Simulation summary

## hydroxylated α-cristobalite SiO2(101) (single silanols, 4.9 OH/nm²), band of the antisymmetric N-C stretch of CH2 bonded to C and N (mixed with the skeletal bend at CH2 bonded to two C; one mode per cell) at the reacting site after the step O-H* + SiMe3(NC4H8) → O-SiMe2(NC4H8)* + CH4, 1.6 nm² surface cell
PBEsol results
remark: not checked against measurements; the product may have lower forms; rough, from few k-points
IIR per cell (in-plane, x + y): 70 km/mol